Simulation summary

Calculations on Ni2FeO3 [P-3m1] with WC yield an electronic DOS in a window of about ±0.2 eV centered on the Fermi energy of 1.085 states/eV per atom, a spin polarization near the Fermi level of -28.49 % and a highest spin moment of any atom of 3.414 Bohr magnetons.

With GGA-PBEsol, we obtain for TbCoAgB2 [I-4m2] a density of 9.440 g/cm3, an average nearest-neighbor distance ⟨d_NN⟩ of 2.164 Å, a length of lattice vector a of 3.665 Å, a lattice parameter c of 9.096 Å and a mean distance between the terbium site and the 16 closest atoms of 2.827 Å.

With vdW-DF2, we obtain for MgCdSe2 [P3m1] a formation enthalpy of -1.09 eV per atom.

Calculations on Al2LuLaO6 [I-42m] ([110] axis strained uniaxially by +2%) with r²SCAN0+D4 yield a calculated E_g of 6.51 eV.